DFT results

compound & space group & case & method & mean distance to the nearest neighbour [Å] & mean distance from the Ti site to its 3 nearest neighbours [Å] \\
\hline
TiSHCl & R3m, no. 160 & at the lattice parameters of ZrSHCl & r2SCAN+D3(BJ) & 2.289 & 2.019 \\